PBEsol ΔSCF on r²SCAN+rVV10 geometries gives a surface Hf atom (bonded to 6 O, and to Ru of the adsorbate; 1.6 Å below the adsorbate-free surface's top heavy atom) beside the adsorbed product of the step O-H* + Ru(EtCp)(dmpd) → O-Ru(EtCp)* + Hdmpd (dmpd = 2,4-dimethylpentadienyl) on hydroxylated (1̄11) surface of monoclinic HfO₂ with 2.3 terminal and 2.3 bridging OH groups per nm² (coverage 0.76 per nm²) (remark: its lab check passed, but had no case like this; the product may have lower forms; less sure for a transition metal in a compound) a ΔE_B(Hf 4f7/2) relative to the substrate line of -0.31 eV.